Computed values

HSE06 gives Mg3ScAlSiO8 (Cm) a density of 3.450 g/cm³, a mean distance to the nearest neighbour of 1.864 Å, a lattice constant a of 16.70 Å, a lattice constant b of 3.126 Å, a lattice constant c of 5.581 Å and a β of the conventional cell of 96.06 °.
GGA-PBEsol gives cesium iron antimonide (CsFe2Sb2) (I4/mmm, tetragonal) (remark: doubtful: the cells may differ in a second way, such as a distortion that only some of them made, so their differences needn't come from the stated change) a density of 6.744 g/cm³, a mean distance to the nearest neighbour of 2.772 Å and a mean distance from Sb to its 4 nearest neighbours of 2.575 Å.
HSE06 gives barium lead hafnium oxide (BaPb5HfO8) (Immm, orthorhombic) a density of 8.908 g/cm³, a mean distance to the nearest neighbour of 2.362 Å, a lattice constant a of 7.221 Å, a lattice constant b of 7.379 Å, a lattice constant c of 10.35 Å and a mean distance from Ba to its 6 nearest neighbours of 2.639 Å.
r²SCAN predicts that HfZrTiNi intermetallic (I4/mmm, tetragonal) has a density of 8.762 g/cm³, a mean distance to the nearest neighbour of 2.807 Å, a lattice constant a of 4.447 Å, a lattice constant c of 14.42 Å, a mean distance from Hf to its 13 nearest neighbours of 2.981 Å and a mean distance from Zr to its 13 nearest neighbours of 2.981 Å.
r²SCAN predicts that PdAuAgIn2 intermetallic (P3m1, trigonal) has a density of 10.65 g/cm³, a mean distance to the nearest neighbour of 2.738 Å and a mean distance from In to its 6 nearest neighbours of 2.816 Å.
GGA-PBEsol gives Fe6CrMo2Mn3 intermetallic (Immm, orthorhombic) a density of 8.899 g/cm³, a mean distance to the nearest neighbour of 2.437 Å, a lattice constant a of 4.023 Å, a lattice constant b of 5.716 Å, a lattice constant c of 12.07 Å and a mean distance from Cr to its 8 nearest neighbours of 2.423 Å.
r²SCAN predicts that Ba5Cd6 intermetallic (P-6m2, hexagonal) has a density of 5.655 g/cm³, a mean distance to the nearest neighbour of 3.368 Å, a lattice constant a of 6.287 Å, a lattice constant c of 11.67 Å and a mean distance from Cd to its 3 nearest neighbours of 3.089 Å.
r²SCAN predicts that Ti4AgAu5 intermetallic (Cmmm, orthorhombic) (remark: doubtful: the cells may be in different spin or electronic states, so their differences needn't come from the stated change) has a density of 12.56 g/cm³, a mean distance to the nearest neighbour of 2.768 Å, a lattice constant a of 4.803 Å, a lattice constant b of 14.72 Å, a lattice constant c of 4.803 Å and a mean distance from Au to its 10 nearest neighbours of 2.839 Å.
r²SCAN gives Mg2Zn4SeS4Te (Cm, monoclinic) a density of 3.965 g/cm³, a mean distance to the nearest neighbour of 2.400 Å, a lattice constant a of 20.75 Å, a lattice constant b of 4.006 Å, a lattice constant c of 6.890 Å and a β of the conventional cell of 109.3 °.
HSE06 predicts that Cs2Rb2RhO4 (Cm) has a density of 4.730 g/cm³, a mean distance to the nearest neighbour of 2.342 Å, a lattice constant a of 10.14 Å, a lattice constant b of 6.635 Å, a lattice constant c of 6.673 Å and a β of the conventional cell of 109.2 °.
r²SCAN gives ordered Ta0.75Nb0.25W2 (Cm, monoclinic) a density of 17.67 g/cm³, a mean distance to the nearest neighbour of 2.733 Å, a lattice constant a of 6.409 Å, a lattice constant b of 9.057 Å, a lattice constant c of 7.006 Å and a β of the conventional cell of 103.2 °.
GGA-PBEsol predicts that Zr2CrTiMn2 intermetallic (Cmcm, orthorhombic) has a density of 7.243 g/cm³, a mean distance to the nearest neighbour of 2.616 Å, a lattice constant a of 5.034 Å, a lattice constant b of 8.905 Å, a lattice constant c of 8.023 Å and a mean distance from Mn to its 12 nearest neighbours of 2.731 Å.
GGA-PBEsol gives Y2FeAl5Ga intermetallic (I4mm, tetragonal) a density of 4.556 g/cm³, a mean distance to the nearest neighbour of 2.510 Å, a lattice constant a of 6.084 Å, a lattice constant c of 8.633 Å, a mean distance from Ga to its 5 nearest neighbours of 2.658 Å and a mean distance from Al to its 5 nearest neighbours of 2.680 Å.
r²SCAN gives molybdenum manganese silicide (MoMn2Si) (C2/m, monoclinic) a density of 8.186 g/cm³, a mean distance to the nearest neighbour of 2.489 Å and a mean distance from Mo to its 8 nearest neighbours of 2.489 Å.
r²SCAN predicts that Al4Zr4TeSe3 (I4mm) has a density of 5.420 g/cm³, a mean distance to the nearest neighbour of 2.634 Å, a lattice constant a of 6.388 Å, a lattice constant c of 12.57 Å, a mean distance from Te to its 9 nearest neighbours of 3.035 Å and a mean distance from Se to its 9 nearest neighbours of 2.998 Å.
r²SCAN predicts that Sc3RuCoAlGa3 (P-6, hexagonal) has a density of 5.948 g/cm³, a mean distance to the nearest neighbour of 2.613 Å, a lattice constant a of 7.287 Å, a lattice constant c of 3.224 Å, a mean distance from Ga to its 4 nearest neighbours of 2.623 Å and a mean distance from Al to its 4 nearest neighbours of 2.704 Å.